Relaxed structures from a DFT study of an O vacancy holding one H in amorphous In-Sn-Zn oxide (In:Sn:Zn = 4:1:1)

They can include metastable forms and reference structures, such as a clean host or a free molecule. Learned potentials proposed many of the starting structures, and made any amorphous part.

A periodic cell (In40O90Sn10Zn10), relaxed in r2SCAN:
150
Lattice="12.5152 0 0 0 12.5152 0 0 0 12.5152" pbc="T T T"
Zn 9.325 1.626 0.089
In 3.244 3.224 0.124
O 10.316 3.21 0.065
O 6.767 7.446 0.199
Sn 6.825 9.504 0.178
Zn 4.8 6.55 0.4
Sn 9.539 11.293 0.572
O 5.204 2.689 0.724
O 1.705 7.513 0.818
O 4.91 9.61 0.8
In 6.171 0.614 0.949
In 12.182 2.875 0.86
In 10.639 8.537 0.919
Zn 9.595 4.804 1.002
In 3.292 10.947 0.976
O 10.599 0.396 1.147
O 7.463 11.325 1.132
O 7.78 1.9 1.162
O 3.582 5.174 1.171
In 1.49 5.461 1.363
O 7.637 4.989 1.473
O 1.727 3.287 1.574
O 1.287 11.342 1.613
O 4.359 0.032 1.735
O 9.424 7.011 1.686
In 6.576 3.359 2.165
Sn 7.42 6.85 2.184
O 7.112 8.898 2.333
O 9.848 10.17 2.342
O 5.301 6.861 2.405
O 10.802 4.666 2.629
O 11.886 8.158 2.612
O 2.972 9.664 2.765
O 12.182 2.153 2.872
In 1.452 8.209 2.89
In 4.981 8.981 2.924
In 10.856 0.545 3.189
O 6.274 1.489 3.287
In 4.117 5.272 3.311
O 1.894 6.194 3.335
In 7.795 10.69 3.272
In 1.758 2.418 3.513
In 10.543 6.567 3.517
O 8.885 12.438 3.591
In 1.612 11.263 3.659
In 4.609 0.335 3.791
O 3.672 3.194 3.764
O 6.074 4.361 3.93
O 5.616 10.947 3.857
O 2.51 0.539 4.077
O 8.124 6.519 4.101
In 11.182 9.761 4.138
O 12.068 11.688 4.163
In 7.962 1.545 4.41
In 11.291 3.606 4.438
O 0.871 9.47 4.558
O 0.911 3.683 4.932
O 10.254 8.139 4.856
O 4.751 8.345 4.896
O 10.762 1.504 5.104
O 8.882 3.325 5.096
O 11.616 5.685 5.112
Zn 1.172 5.698 5.197
O 7.716 9.878 5.196
In 7.471 4.937 5.434
O 3.943 5.41 5.42
In 4.518 3.352 5.7
In 8.393 7.984 5.673
O 4.765 1.122 5.776
In 5.33 10.127 5.906
O 3.266 11.072 5.904
O 2.201 7.435 6.119
O 10.454 10.569 6.258
In 11.896 12.246 6.287
O 8.138 0.786 6.35
In 1.982 9.527 6.419
O 0.935 1.071 6.489
Sn 4.373 7.054 6.472
O 6.45 6.573 6.582
In 2.912 0.54 6.693
O 6.4 3.525 6.669
Sn 9.744 2.113 6.813
O 11.193 3.537 6.82
O 9.016 6.136 6.866
In 8.442 11.092 6.861
Zn 6.199 0.641 6.987
In 0.82 3.115 7.016
O 3.014 2.79 7.124
O 6.365 11.284 7.196
O 0.804 5.265 7.326
In 11.115 5.697 7.253
O 0.522 10.769 7.411
O 4.734 8.777 7.478
Zn 11.4 9.442 7.626
O 10.645 0.552 7.705
O 12.007 7.621 7.732
O 8.143 8.769 7.721
Sn 1.478 7.026 8.048
O 3.44 6.307 8.2
Sn 7.633 6.824 8.282
O 8.788 2.843 8.368
O 2.073 8.905 8.494
Sn 6.82 3.263 8.641
O 6.079 1.329 8.759
O 2.886 0.502 8.877
O 8.485 11.574 9
In 3.168 2.786 9.243
O 1 2.963 9.19
O 7.634 5.036 9.246
O 5.006 3.85 9.274
In 1.673 10.872 9.315
O 10.618 10.059 9.391
O 11.132 5.064 9.516
O 6.016 7.118 9.545
In 4.916 8.948 9.564
In 10.473 12.29 9.643
O 3.83 10.69 9.685
In 8.557 9.526 9.814
In 4.32 5.724 9.995
O 1.15 6.648 10.04
O 8.779 7.42 9.953
In 7.383 0.443 10.163
Zn 0.141 1.599 10.247
O 10.731 1.803 10.231
O 0.086 12.097 10.168
In 9.648 3.587 10.311
In 0.573 4.665 10.4
Sn 4.037 12.511 10.52
O 7.509 2.607 10.645
Zn 10.469 6.546 10.675
O 6.603 9.711 10.682
O 2.725 4.391 10.843
Zn 11.694 9.464 10.825
O 3.921 1.952 11.032
O 3.781 7.586 11.145
O 1.129 9.689 11.063
In 7.401 6.142 11.184
Sn 1.809 7.902 11.414
Zn 5.873 3.223 11.47
O 5.823 12.426 11.451
O 9.05 12.474 11.468
O 5.581 5.179 11.646
O 9.229 5.289 11.592
O 11.528 7.75 11.709
O 2.623 11.888 11.774
O 0.665 1.558 12.127
O 8.867 9.521 12.197
O 0.157 4.796 12.441
In 0.465 11.998 12.351
O 11.345 10.55 12.464

A periodic cell (HIn40O89Sn10Zn10, charge +1), relaxed in r2SCAN:
150
Lattice="12.5152 0 0 0 12.5152 0 0 0 12.5152" pbc="T T T"
In 3.268 3.409 0.111
Sn 6.745 9.458 0.216
O 6.807 7.394 0.259
Zn 4.723 6.628 0.421
O 5.327 2.662 0.639
Sn 9.459 11.264 0.565
In 5.932 0.537 0.859
Zn 9.285 4.717 0.948
O 1.617 7.455 0.902
O 4.831 9.467 0.854
In 3.171 10.942 0.873
O 9.99 2.959 1.011
In 10.55 8.493 0.954
O 10.694 0.224 1.125
In 12.091 3.113 1.066
O 7.355 11.399 1.079
O 3.501 5.245 1.227
O 1.731 3.285 1.524
In 1.238 5.459 1.553
O 7.447 4.882 1.67
O 9.44 6.779 1.729
O 1.231 11.401 1.664
O 4.185 0.051 1.797
Sn 7.384 6.828 2.261
O 7.11 8.908 2.333
O 9.775 10.124 2.348
In 6.01 3.512 2.382
O 5.271 6.909 2.43
O 11.838 4.892 2.526
O 11.892 8.232 2.608
O 2.955 9.748 2.767
O 6.417 1.486 2.933
In 1.458 8.291 2.928
O 12.304 2.113 2.96
In 4.955 9.028 2.957
In 10.905 0.563 3.145
In 7.807 10.701 3.268
In 1.9 2.421 3.431
In 3.992 5.502 3.362
O 1.944 6.312 3.45
O 8.885 12.509 3.373
In 10.739 6.549 3.456
O 3.846 3.252 3.57
In 1.628 11.329 3.693
In 4.657 0.328 3.784
O 5.663 10.974 3.868
O 5.95 4.536 4.146
O 2.563 0.585 4.154
O 8.068 6.588 4.159
In 11.206 9.786 4.162
O 12.059 11.716 4.205
In 8.028 1.602 4.261
In 11.564 3.571 4.438
O 0.899 9.533 4.618
O 10.378 8.097 4.849
O 4.743 8.357 4.923
O 10.777 1.555 5.037
O 1.14 3.691 4.952
O 8.826 3.348 5.05
O 11.273 5.496 5.118
O 7.796 9.884 5.18
Zn 1.619 5.634 5.355
In 7.518 4.999 5.505
O 3.723 5.444 5.477
O 4.848 1.227 5.667
In 4.506 3.434 5.66
In 8.529 8.018 5.684
In 5.336 10.125 5.94
O 3.312 11.119 5.944
O 8.188 0.777 6.188
O 2.239 7.531 6.195
O 10.471 10.576 6.281
In 11.934 12.248 6.341
Sn 4.349 7.097 6.539
In 1.994 9.615 6.517
O 0.991 1.046 6.564
In 3.006 0.577 6.745
Sn 9.754 2.141 6.7
O 6.322 3.65 6.682
O 6.348 6.552 6.655
In 8.456 11.115 6.835
Zn 6.272 0.688 6.867
O 11.281 3.477 6.862
O 8.958 6.179 6.898
In 0.883 3.096 7.045
O 6.391 11.336 7.137
O 3.079 2.814 7.154
In 11.104 5.673 7.22
O 0.837 5.29 7.26
O 4.729 8.82 7.529
O 0.495 10.779 7.524
O 10.621 0.604 7.698
O 11.988 7.602 7.699
O 8.111 8.795 7.731
Zn 11.398 9.426 7.651
O 8.75 2.999 8.141
Sn 1.448 7.058 8.079
O 3.425 6.306 8.237
Sn 7.555 6.884 8.287
O 6.247 1.375 8.611
Sn 6.776 3.305 8.58
O 2.061 8.912 8.563
O 3.089 0.584 8.907
O 8.478 11.575 8.975
O 0.966 2.924 9.213
O 7.593 5.071 9.235
In 3.158 2.72 9.327
O 11.082 5.114 9.432
O 10.558 9.986 9.405
O 5.032 3.731 9.505
In 1.592 10.83 9.518
O 5.964 7.147 9.599
In 4.81 8.966 9.624
In 10.457 12.215 9.578
O 3.743 10.706 9.728
In 8.48 9.536 9.834
In 9.509 3.727 9.988
In 4.3 5.713 10.023
O 1.06 6.627 10.036
O 8.718 7.416 9.991
In 7.499 0.565 10.086
O 12.46 12.139 10.19
Zn 0.06 1.611 10.266
O 10.567 1.933 10.286
In 0.542 4.638 10.368
O 7.617 2.703 10.559
Zn 10.417 6.512 10.685
O 6.525 9.756 10.726
Sn 3.934 12.474 10.716
O 2.712 4.444 10.79
Zn 11.602 9.357 10.851
O 1.009 9.528 11.108
O 3.442 1.861 11.247
In 7.36 6.153 11.184
O 3.716 7.55 11.212
O 5.874 0.541 11.298
Zn 5.966 3.266 11.41
O 9.129 12.463 11.439
Sn 1.728 7.777 11.493
O 9.19 5.158 11.571
O 2.21 11.81 11.644
O 5.547 5.203 11.711
O 11.427 7.663 11.777
H 4.573 11.433 12.123
O 0.022 1.593 12.205
Zn 10.155 1.587 12.187
O 8.771 9.49 12.24
O 0.114 4.781 12.355
O 11.247 10.442 12.472
In 0.22 12.034 12.483

A periodic cell (HIn40O89Sn10Zn10, charge +1), relaxed in HSE06:
150
Lattice="12.5152 0 0 0 12.5152 0 0 0 12.5152" pbc="T T T"
In 3.282 3.395 0.107
Sn 6.76 9.459 0.231
O 6.828 7.398 0.271
Zn 4.747 6.604 0.433
O 5.357 2.662 0.635
Sn 9.459 11.274 0.562
In 5.936 0.533 0.844
Zn 9.251 4.715 0.923
O 1.632 7.428 0.879
O 4.861 9.51 0.872
In 3.181 10.967 0.877
O 10.035 2.995 0.978
In 10.52 8.502 0.977
In 12.12 3.114 1.068
O 7.368 11.412 1.079
O 10.654 0.234 1.151
O 3.535 5.211 1.243
O 1.758 3.258 1.522
In 1.288 5.441 1.552
O 1.247 11.435 1.648
O 7.442 4.896 1.693
O 4.217 0.05 1.803
O 9.44 6.784 1.778
Sn 7.383 6.84 2.279
O 7.113 8.918 2.335
O 9.785 10.128 2.345
In 6.031 3.502 2.382
O 5.27 6.928 2.434
O 11.918 4.903 2.539
O 11.912 8.242 2.595
O 2.948 9.746 2.743
O 6.422 1.493 2.947
In 1.47 8.286 2.907
O 12.319 2.103 2.951
In 4.958 9.044 2.966
In 10.898 0.568 3.155
In 7.814 10.703 3.268
In 1.906 2.41 3.436
In 4.021 5.501 3.372
O 1.979 6.324 3.44
In 10.804 6.546 3.435
O 8.882 12.505 3.396
O 3.825 3.255 3.61
In 1.602 11.333 3.666
In 4.665 0.325 3.79
O 5.664 10.971 3.892
O 2.565 0.562 4.123
O 5.932 4.534 4.125
O 7.978 6.623 4.189
In 11.205 9.785 4.164
O 12.04 11.722 4.224
In 8.027 1.59 4.277
In 11.593 3.566 4.419
O 0.907 9.546 4.596
O 10.399 8.082 4.822
O 4.729 8.38 4.938
O 10.732 1.627 4.991
O 1.139 3.68 4.957
O 8.737 3.336 5.095
O 11.132 5.433 5.099
O 7.877 9.892 5.16
Zn 1.675 5.618 5.358
In 7.478 5.011 5.504
O 3.741 5.458 5.483
O 4.828 1.214 5.677
In 4.486 3.429 5.673
In 8.562 8.02 5.674
In 5.288 10.137 5.962
O 3.296 11.118 5.995
O 8.2 0.768 6.196
O 2.24 7.539 6.204
O 10.484 10.567 6.296
In 11.945 12.225 6.369
In 1.974 9.612 6.514
O 0.99 1.039 6.564
Sn 4.342 7.111 6.552
Sn 9.746 2.157 6.69
O 6.283 3.67 6.692
O 6.315 6.54 6.678
In 3.001 0.579 6.762
In 8.463 11.119 6.816
Zn 6.275 0.68 6.87
O 11.286 3.467 6.885
O 8.942 6.194 6.896
In 0.876 3.091 7.053
O 6.405 11.324 7.102
O 3.062 2.816 7.162
O 0.83 5.293 7.231
In 11.092 5.655 7.203
O 4.719 8.821 7.548
O 0.494 10.768 7.535
O 10.62 0.612 7.674
O 11.978 7.574 7.689
O 8.104 8.787 7.718
Zn 11.391 9.409 7.675
O 8.75 3.019 8.131
Sn 1.435 7.048 8.071
O 3.411 6.311 8.239
Sn 7.542 6.887 8.272
O 2.022 8.9 8.55
O 6.288 1.386 8.603
Sn 6.779 3.314 8.571
O 3.15 0.607 8.904
O 8.476 11.579 8.966
O 0.978 2.932 9.225
O 7.576 5.081 9.222
In 3.17 2.722 9.336
O 11.085 5.107 9.44
O 10.546 9.983 9.42
O 5.038 3.729 9.505
In 1.577 10.788 9.536
O 5.958 7.153 9.589
In 4.827 8.977 9.633
In 10.448 12.215 9.562
O 3.723 10.695 9.737
In 8.469 9.539 9.808
In 9.505 3.727 9.977
In 4.307 5.712 10.008
O 1.068 6.621 10.037
O 8.698 7.427 9.972
In 7.504 0.573 10.09
O 12.451 12.13 10.167
Zn 0.041 1.606 10.252
O 10.556 1.935 10.266
In 0.552 4.64 10.373
O 7.621 2.704 10.55
Zn 10.392 6.51 10.676
O 6.539 9.732 10.738
Sn 3.92 12.468 10.711
O 2.734 4.44 10.793
Zn 11.579 9.353 10.887
O 0.997 9.487 11.106
In 7.352 6.189 11.162
O 3.726 7.55 11.201
O 5.875 0.486 11.289
O 3.448 1.852 11.254
Zn 5.988 3.295 11.406
O 9.139 12.461 11.428
O 9.153 5.159 11.55
Sn 1.758 7.763 11.481
O 2.195 11.794 11.627
O 5.56 5.223 11.692
O 11.352 7.668 11.801
H 4.551 11.436 12.117
Zn 10.188 1.584 12.182
O 12.494 1.577 12.201
O 8.773 9.505 12.26
O 0.173 4.758 12.36
O 11.25 10.471 12.484
In 0.222 12.034 12.47

A periodic cell (HIn40O89Sn10Zn10, charge +1), relaxed in r2SCAN:
150
Lattice="12.5152 0 0 0 12.5152 0 0 0 12.5152" pbc="T T T"
In 3.249 3.312 0.055
O 11.393 10.373 0.075
O 6.796 7.361 0.245
Sn 6.922 9.409 0.286
Zn 4.672 6.513 0.388
Sn 9.582 11.177 0.603
O 5.163 2.667 0.752
O 4.966 9.625 0.765
In 3.268 10.923 0.772
O 1.503 7.394 0.931
In 10.639 8.372 0.934
In 12.071 2.976 0.961
Zn 9.339 4.748 0.967
O 10.741 0.266 1.061
In 6.217 0.548 1.094
O 10.004 2.985 1.05
O 3.445 5.199 1.221
O 7.515 11.272 1.172
O 1.713 3.256 1.513
O 1.379 11.512 1.538
O 7.398 4.8 1.628
In 1.189 5.377 1.554
O 9.453 6.703 1.724
O 4.375 12.475 1.675
Sn 7.364 6.742 2.25
O 5.235 6.876 2.358
O 7.146 8.82 2.378
In 5.882 3.518 2.472
O 9.851 10.174 2.465
O 11.767 4.876 2.553
O 11.874 8.187 2.626
O 2.946 9.697 2.632
In 4.961 9.014 2.837
O 12.26 2.116 2.945
In 1.456 8.242 2.911
In 10.879 0.559 3.131
O 6.372 1.529 3.095
In 7.868 10.674 3.282
O 8.85 0.059 3.36
In 1.871 2.427 3.422
In 3.929 5.521 3.386
O 1.899 6.272 3.461
In 10.718 6.54 3.513
O 3.822 3.28 3.631
In 1.638 11.307 3.59
In 4.646 0.288 3.763
O 5.676 10.948 3.783
O 2.576 0.572 4.004
O 8.158 6.533 4.134
In 11.216 9.787 4.148
O 12.09 11.716 4.146
O 5.924 4.651 4.164
In 8.051 1.657 4.319
In 11.518 3.59 4.417
O 0.909 9.526 4.544
O 4.712 8.305 4.78
O 10.394 8.11 4.9
O 8.955 3.417 4.988
O 1.104 3.65 4.956
O 10.776 1.489 5.088
O 11.618 5.622 5.153
O 7.743 9.866 5.188
Zn 1.316 5.658 5.313
In 7.537 4.985 5.518
O 3.654 5.41 5.532
O 4.796 1.194 5.669
In 4.492 3.424 5.719
In 8.521 8.016 5.667
O 3.284 11.092 5.745
In 5.355 10.115 5.799
O 8.18 0.842 6.247
O 2.178 7.562 6.194
O 10.417 10.651 6.269
In 11.885 12.283 6.297
Sn 4.329 7.092 6.411
In 1.984 9.646 6.446
O 0.989 1.016 6.475
O 6.416 3.485 6.581
O 6.338 6.552 6.626
In 2.979 0.494 6.67
Sn 9.771 2.161 6.739
O 11.274 3.534 6.789
In 8.382 11.159 6.837
Zn 6.238 0.761 6.945
O 8.968 6.219 6.887
In 0.852 3.057 7.023
O 6.317 11.392 7.015
O 3.029 2.677 7.165
In 11.114 5.713 7.234
O 0.873 5.286 7.348
O 4.686 8.84 7.325
O 0.477 10.769 7.469
Zn 11.366 9.488 7.623
O 12.005 7.673 7.712
O 8.097 8.838 7.71
O 10.748 0.73 7.792
O 8.739 3.095 8.103
Sn 1.435 7.111 8.069
O 3.467 6.609 8.338
Sn 7.505 6.948 8.281
Sn 6.707 3.336 8.583
O 2.185 9.054 8.598
O 6.069 1.393 8.727
O 2.998 12.51 8.793
O 4.851 4.003 8.931
O 8.404 11.703 8.93
O 0.932 2.87 9.188
O 7.544 5.147 9.185
In 3.157 2.796 9.269
In 4.219 8.564 9.336
O 11.062 5.12 9.408
O 10.569 10.059 9.389
In 1.551 11.004 9.478
O 5.931 7.246 9.634
In 10.371 12.308 9.613
In 8.521 9.614 9.755
In 9.481 3.735 9.981
O 1.036 6.611 9.98
O 8.73 7.478 9.975
In 4.305 5.65 10.06
O 4.645 10.42 10.052
Zn 12.468 1.665 10.336
In 0.519 4.62 10.325
O 12.425 12.157 10.279
In 7.233 0.437 10.377
O 7.523 2.819 10.395
H 5.611 10.294 10.396
O 10.481 1.958 10.531
Sn 4.266 12.47 10.454
Zn 10.418 6.548 10.653
O 2.684 4.388 10.764
Zn 11.62 9.481 10.851
O 6.908 10.121 10.937
O 3.686 1.868 11.014
O 1.055 9.582 11.04
In 7.353 6.183 11.136
O 3.524 7.426 11.243
O 2.648 11.693 11.443
O 9.187 12.178 11.391
Sn 1.49 7.741 11.532
O 9.186 5.191 11.56
O 5.599 5.098 11.675
O 11.602 7.665 11.687
Zn 6.455 3.251 11.924
O 0.457 1.615 12.185
Zn 9.535 1.575 12.331
O 0.069 4.737 12.325
O 7.526 1.471 12.433
O 8.974 9.301 12.439
In 0.214 12.092 12.485

A periodic cell (HIn40O89Sn10Zn10, charge +1), relaxed in HSE06:
150
Lattice="12.5152 0 0 0 12.5152 0 0 0 12.5152" pbc="T T T"
In 3.255 3.304 0.052
O 11.382 10.376 0.088
O 6.821 7.358 0.261
Sn 6.93 9.402 0.304
Zn 4.7 6.487 0.405
Sn 9.575 11.168 0.611
O 5.17 2.685 0.752
O 4.984 9.635 0.785
In 3.293 10.938 0.776
Zn 9.295 4.745 0.949
O 1.506 7.382 0.904
In 10.633 8.357 0.938
O 10.013 3 1.014
In 12.073 2.994 0.975
O 10.712 0.254 1.088
In 6.241 0.549 1.111
O 3.458 5.185 1.236
O 7.524 11.273 1.187
O 1.73 3.24 1.508
In 1.224 5.369 1.543
O 1.387 11.508 1.499
O 7.387 4.813 1.661
O 4.409 12.47 1.682
O 9.463 6.693 1.769
Sn 7.365 6.752 2.27
O 5.236 6.884 2.369
O 7.142 8.823 2.386
In 5.876 3.516 2.476
O 9.857 10.197 2.486
O 11.829 4.87 2.558
O 11.89 8.193 2.605
O 2.945 9.699 2.615
In 4.965 9.022 2.848
O 12.261 2.11 2.943
In 1.466 8.245 2.883
In 10.865 0.565 3.146
O 6.367 1.536 3.102
In 7.876 10.675 3.288
O 8.84 0.076 3.379
In 1.876 2.419 3.416
In 3.937 5.524 3.392
O 1.914 6.288 3.45
In 10.785 6.534 3.494
In 1.603 11.313 3.544
O 3.805 3.286 3.65
In 4.641 0.275 3.772
O 5.674 10.947 3.805
O 2.57 0.549 3.956
In 11.215 9.788 4.143
O 5.899 4.638 4.16
O 8.082 6.558 4.161
O 12.075 11.723 4.154
In 8.038 1.661 4.332
In 11.556 3.578 4.425
O 0.915 9.543 4.513
O 4.706 8.321 4.788
O 10.406 8.098 4.862
O 8.902 3.412 5.017
O 1.118 3.627 4.968
O 10.775 1.53 5.08
O 11.591 5.588 5.147
O 7.796 9.873 5.18
Zn 1.364 5.639 5.317
In 7.503 4.993 5.516
O 3.648 5.423 5.53
O 4.764 1.191 5.672
In 4.468 3.422 5.725
In 8.549 8.019 5.656
In 5.335 10.121 5.815
O 3.287 11.096 5.795
O 8.193 0.85 6.245
O 2.183 7.583 6.202
O 10.428 10.653 6.272
In 11.89 12.283 6.309
Sn 4.326 7.1 6.412
In 1.969 9.655 6.436
O 0.99 1.014 6.493
O 6.377 3.505 6.593
O 6.309 6.527 6.641
In 2.973 0.489 6.705
Sn 9.768 2.175 6.737
O 11.283 3.528 6.808
In 8.396 11.177 6.818
Zn 6.237 0.766 6.936
O 8.963 6.231 6.88
In 0.853 3.055 7.042
O 6.342 11.399 6.971
O 3.025 2.676 7.196
In 11.118 5.707 7.228
O 0.877 5.296 7.333
O 4.707 8.825 7.328
O 0.479 10.767 7.47
Zn 11.37 9.49 7.641
O 12.012 7.663 7.702
O 8.084 8.822 7.694
O 10.725 0.719 7.776
O 8.739 3.107 8.097
Sn 1.437 7.116 8.064
O 3.461 6.608 8.33
Sn 7.492 6.945 8.262
Sn 6.71 3.347 8.581
O 2.188 9.054 8.589
O 6.111 1.405 8.715
O 3.002 12.479 8.801
O 8.4 11.699 8.925
O 4.859 3.988 8.979
O 0.929 2.89 9.209
O 7.534 5.158 9.169
In 3.154 2.814 9.295
In 4.22 8.568 9.325
O 11.061 5.118 9.409
O 10.551 10.055 9.397
In 1.553 10.996 9.491
O 5.923 7.242 9.619
In 10.364 12.301 9.61
In 8.498 9.614 9.714
In 9.476 3.739 9.972
O 1.037 6.618 9.977
O 8.71 7.487 9.958
O 4.702 10.417 9.995
In 4.308 5.661 10.052
Zn 12.453 1.663 10.344
In 0.522 4.637 10.332
O 12.422 12.148 10.286
In 7.227 0.443 10.361
O 7.526 2.84 10.39
H 5.641 10.284 10.374
Sn 4.282 12.456 10.444
O 10.463 1.955 10.505
Zn 10.394 6.553 10.64
O 2.696 4.399 10.776
Zn 11.601 9.475 10.869
O 3.65 1.847 11.018
O 1.038 9.564 11.019
O 6.934 10.087 10.957
In 7.343 6.211 11.115
O 3.522 7.438 11.218
O 2.709 11.637 11.426
O 9.2 12.167 11.395
O 9.157 5.197 11.544
Sn 1.511 7.748 11.515
O 5.605 5.124 11.665
O 11.569 7.662 11.692
Zn 6.439 3.256 11.902
O 0.398 1.602 12.203
Zn 9.533 1.568 12.319
O 0.105 4.721 12.327
O 7.504 1.441 12.395
O 8.976 9.293 12.501
In 0.16 12.098 12.505

A periodic cell (HIn40O89Sn10Zn10, charge +1), relaxed in r2SCAN:
150
Lattice="12.5152 0 0 0 12.5152 0 0 0 12.5152" pbc="T T T"
In 3.25 3.349 0.089
O 6.765 7.394 0.211
Sn 6.779 9.45 0.197
Zn 4.753 6.52 0.383
O 7.603 2.087 0.636
Sn 9.491 11.272 0.571
O 5.102 2.717 0.846
O 4.862 9.599 0.792
In 12.168 2.94 0.926
O 1.549 7.443 0.896
In 10.615 8.508 0.948
In 3.202 10.931 0.934
O 10.7 0.312 1.039
In 6.222 0.635 1.04
Zn 9.536 4.852 0.976
O 7.403 11.326 1.098
O 10.14 3.075 1.157
O 3.45 5.26 1.15
O 1.734 3.292 1.55
O 7.586 4.99 1.498
In 1.21 5.424 1.543
O 9.48 6.847 1.727
O 1.255 11.406 1.657
O 4.394 12.487 1.657
In 6.482 3.41 2.23
Sn 7.397 6.841 2.24
O 7.107 8.893 2.309
O 9.8 10.126 2.344
O 5.283 6.879 2.395
O 11.829 4.97 2.535
O 11.916 8.257 2.629
O 2.963 9.701 2.761
O 12.295 2.094 2.932
In 4.962 8.991 2.926
In 1.488 8.214 2.957
In 10.933 0.533 3.107
O 6.399 1.438 3.143
In 4.068 5.326 3.261
In 7.815 10.673 3.277
O 8.911 12.486 3.309
O 2 6.248 3.437
In 1.847 2.426 3.468
In 10.763 6.576 3.475
In 4.643 0.325 3.721
O 3.735 3.227 3.722
In 1.615 11.278 3.707
O 5.655 10.949 3.853
O 6.039 4.433 3.975
O 2.565 0.543 4.053
O 8.054 6.576 4.145
In 11.207 9.773 4.163
O 12.054 11.693 4.213
In 8.12 1.556 4.287
In 11.478 3.577 4.332
O 0.897 9.493 4.619
O 1.015 3.699 4.95
O 10.39 8.097 4.886
O 4.775 8.338 4.908
O 8.871 3.326 5.047
O 10.773 1.517 5.051
O 11.051 5.417 5.126
O 7.813 9.852 5.182
Zn 1.724 5.564 5.335
O 3.813 5.426 5.44
In 7.501 4.952 5.453
O 4.798 1.161 5.657
In 4.514 3.39 5.69
In 8.526 7.975 5.689
In 5.299 10.119 5.911
O 3.258 11.079 5.894
O 8.255 0.705 6.206
O 2.245 7.5 6.176
O 10.456 10.576 6.328
In 11.884 12.227 6.383
O 0.958 1.005 6.517
Sn 4.36 7.075 6.518
In 1.969 9.575 6.512
In 2.967 0.561 6.646
O 6.413 3.476 6.6
Zn 6.35 0.66 6.653
Sn 9.772 2.119 6.733
O 6.347 6.471 6.673
O 8.945 6.162 6.913
In 8.425 11.021 6.904
In 0.816 3.066 7.019
O 11.239 3.466 6.968
O 2.984 2.789 7.076
O 6.36 11.331 7.108
O 0.83 5.275 7.237
In 11.098 5.661 7.213
O 4.745 8.801 7.514
O 0.497 10.763 7.544
O 11.98 7.596 7.708
O 8.118 8.776 7.748
Zn 11.383 9.422 7.693
O 10.671 0.643 7.816
Sn 1.447 7.025 8.067
O 8.685 2.831 8.203
O 3.42 6.353 8.244
Sn 7.563 6.837 8.301
H 5.055 1.101 8.538
O 6.038 1.275 8.482
Sn 6.72 3.283 8.587
O 2.046 8.882 8.562
O 3.445 0.657 8.769
O 4.898 3.886 9.031
O 8.381 11.584 9.022
O 0.937 2.867 9.201
In 3.134 2.766 9.269
O 7.634 4.999 9.252
O 11.082 5.08 9.418
O 10.543 10.049 9.435
In 1.579 10.765 9.508
O 5.989 7.113 9.614
In 4.799 8.91 9.607
O 3.72 10.665 9.717
In 10.336 12.31 9.707
In 8.5 9.504 9.862
In 9.518 3.664 9.958
In 4.325 5.664 9.995
O 1.053 6.619 10.039
O 8.727 7.376 10
O 12.468 12.111 10.247
In 7.08 0.233 10.261
Zn 12.507 1.618 10.329
In 0.542 4.615 10.349
O 7.351 2.467 10.418
O 10.519 1.935 10.602
Sn 4.111 12.472 10.621
Zn 10.441 6.477 10.672
O 6.518 9.792 10.708
O 2.707 4.396 10.756
Zn 11.623 9.396 10.852
O 3.827 1.926 11.108
In 7.399 6.09 11.212
O 3.727 7.513 11.197
O 1.054 9.559 11.168
Sn 1.738 7.761 11.497
O 8.943 12.412 11.466
O 5.607 5.065 11.65
O 9.227 5.078 11.554
O 11.433 7.679 11.735
O 2.515 11.858 11.709
Zn 6.252 3.166 11.82
O 0.531 1.573 12.174
O 8.805 9.478 12.217
O 0.089 4.727 12.332
Zn 9.452 1.731 12.453
O 11.281 10.459 12.493
In 0.281 12.044 12.467
